Computed values

Calculations on a free-standing (111) film of 6 cation layers cut from polar orthorhombic (Pca21) ZrO2 (polar axis c, with 1 × (OH⁻ added on the positive face and H⁺ added on the negative face), doped with 1 Ge for Zr per 46 Å² cell, dopants in the middle layers) with one-shot HSE06 on r2SCAN+rVV10 orbitals and geometries (remark: not checked against measurements) yield a solution energy (rutile GeO2 consumed, monoclinic ZrO2 formed) of 1.080 eV per Ge.